Computed values

- InP(111)A-2×2, otherwise clean, reaction C2H5* → C2H5(g) (desorption of a radical) at a surface In atom, adjacent to a bare phosphorus site, in-plane cell area 1.80 nm²: r2SCAN+rVV10 length of the In-C bond before it breaks 2.19 Å